Simulation summary

[TASK] Si vacancy near the interface of SiO2 on 4H-SiC(11-20), on the 4H-SiC side, 2.2 Å from interface 2, site with 4 C nearest neighbors (remark: one site in one model; the defect moves or rebonds away from this site; includes a wider rearrangement of the stack; the same calculation in HSE06 missed its lab check): transition level above valence band of 4H-SiC (+2/+1) = 0.93 eV, transition level above valence band of 4H-SiC (+1/-1) = 2.16 eV, transition level above valence band of 4H-SiC (-1/-2) = 2.88 eV